Computed values

We ran GGA-PBEsol on Sr3Ti2SnO9 (space group P-3m1) and found that its formation energy is -2.96 eV per atom.